[PBEsol] trigonal ordered ZnS0.75Se0.25 (space group P3m1), +1% biaxial strain in the (11-20) plane: lowest optical phonon at the zone centre (negative if imaginary) = 45.92 cm⁻¹, mean electronic relative permittivity = 6.367, long-wavelength refractive index (mean over directions) = 2.523
[MACE-MPA-0 (machine-learned potential)] trigonal MoCoP2 (space group P-3m1): lowest optical phonon at the zone centre (negative if imaginary) = 162.5 cm⁻¹
[EAM (force field)] B2 cobalt monoaluminide (space group Pm-3m), +1% uniaxial strain along [111]: lowest optical phonon at the zone centre (negative if imaginary) = 352.6 cm⁻¹
[PET-OMAD-S (machine-learned potential)] trigonal ordered Si0.5Ge0.5 (space group P-3m1), +4.5% biaxial strain in the (0001) plane, other dimensions held: lowest optical phonon at the zone centre (negative if imaginary) = 48.18 cm⁻¹
[SevenNet-0 (machine-learned potential)] ReSSe, sheet: lowest optical phonon at the zone centre (negative if imaginary) = 145.9 cm⁻¹
[SevenNet-0 (machine-learned potential)] Li2PbO2 (space group C2/c): lowest optical phonon at the zone centre (negative if imaginary) = -204.6 cm⁻¹
[PBE] hexagonal-diamond germanium: lowest optical phonon at the zone centre (negative if imaginary) = 50.65 cm⁻¹
[SevenNet-l3i5 (machine-learned potential)] trigonal MgHgZnO3 (space group P3m1): lowest optical phonon at the zone centre (negative if imaginary) = 36.62 cm⁻¹
[r²SCAN] HgZn3S3Se (space group P3m1): lowest optical phonon at the zone centre (negative if imaginary) = 28.98 cm⁻¹
[PBEsol] niccolite (nickel monoarsenide), at 7.5 GPa: lowest optical phonon at the zone centre (negative if imaginary) = 134.6 cm⁻¹
[GFN1-xTB (tight binding)] tetragonal ordered In0.5Ga0.5N (space group P-4m2), -0.5% biaxial strain in the (001) plane: lowest optical phonon at the zone centre (negative if imaginary) = 103.0 cm⁻¹
[PET-OMAD-S (machine-learned potential)] trigonal ordered Sn0.2Si0.8C (space group P3m1): lowest optical phonon at the zone centre (negative if imaginary) = 98.98 cm⁻¹